Simulation summary

formula	space group	functional	result
Pd4Au3Sn	I4/mmm	r2SCAN meta-GGA	unscreened free-carrier plasma energy ħω_p 5.55 eV; minimum unscreened plasma energy over polarizations 5.30 eV; plasmonic quality factor −ε1/ε2 at 633 nm 0.35; opaque-surface solar absorptance α_sol 35 %; T_vis of a 10 nm film 28 %; hyperbolic window width 0.00 eV
monoclinic CaCeFeN₃	P2₁/m, #11	r²SCAN shifted to the HSE06 gap	calculated absorption threshold measured from the band-gap energy 0.05 eV; direct absorption edge (α = 10 μm⁻¹) 1.39 eV; α_direct at λ = 589 nm 18 per μm; ideal solar cell efficiency for a 0.5 μm thick absorber with direct absorption only 29.4 %